Calculated properties

Formula  Space group  Case  Method  Calculated electronic band gap [eV]
CaIrRh  #74  -  WC  0.00
BMg<sub>3</sub>N<sub>3</sub>  #123  -2.4% strain applied along the [110] axis  HSE  1.34
Au3TaSSe3  R3m  -  WC  0.32
Zn5S2SeTe2  R3m  +1.5% uniaxial strain along [1-100]  GGA-PBEsol  0.28